Within r²SCAN, a (100) film of HfTiC2 (about 10 Å thick ({110} on the underlying cubic axes)) is found to have a work function of 3.58 eV.